DFT results

Task: estimate the derived from a search for surface states (r2SCAN) result for orthorhombic BeGeN₂ (No. 33) (remark: may differ on a face or cut of like energy).
Answer: semilocal Eg(surface)/Eg(bulk) 72 %

Task: estimate the derived from a search for surface states (r2SCAN+rVV10) result for zinc blende CdTe.
Answer: semilocal Eg(surface)/Eg(bulk) 100 %

Task: estimate the derived from a search for surface states (r2SCAN) result for chalcopyrite AgGaS₂ (remark: may differ on a face or cut of like energy).
Answer: semilocal Eg(surface)/Eg(bulk) 100 %

Q: What does derived from a search for surface states (r2SCAN) give for IrSbS (Pca21)?
A: The semilocal Eg(surface)/Eg(bulk) is 66 %.

Task: estimate the derived from a search for surface states (r2SCAN) result for triclinic calcium gallium oxide (Ca₃Ga₄O₉) (No. 2).
Answer: semilocal Eg(surface)/Eg(bulk) 92 %

Task: estimate the derived from a search for surface states (r2SCAN) result for cubic Ca₂SiO₄ (No. 227).
Answer: semilocal Eg(surface)/Eg(bulk) 95 %

Task: estimate the derived from a search for surface states (r2SCAN) result for tetragonal barium lutetium oxide (Ba₃Lu₂O₆) (No. 139) (remark: may differ on a face or cut of like energy).
Answer: semilocal Eg(surface)/Eg(bulk) 96 %

Task: estimate the derived from a search for surface states (r2SCAN) result for tetragonal DyCuOSe (No. 129) (remark: may differ on a face or cut of like energy; 4f levels left out).
Answer: semilocal Eg(surface)/Eg(bulk) 75 %